| Crystal | Case | Functional | Mean Ta-F bond length [Å] | Mean Ta-N bond length [Å] | Shortest intermolecular F-H contact [Å] | Shortest intermolecular H-H contact [Å] | Shortest intermolecular C-H contact [Å] |
|---|---|---|---|---|---|---|---|
| solid Ta(tBu-amd)2(NtBu)F | molecular crystal, space group P21/c, 4 formula units per primitive cell, an ordered model of a disordered crystal | rev-vdW-DF2 | 1.949 | 2.145 | 2.23 | 2.02 | 2.78 |